{"formula": "Y2AlGaO6", "sg": "R-3", "xc": "BLYP", "remark": "doubtful: the cell and its end members may not have kept one structure", "energy relative to the composition-weighted average of YAlO3 and YGaO3 in their R-3c forms [meV/atom]": 5.266}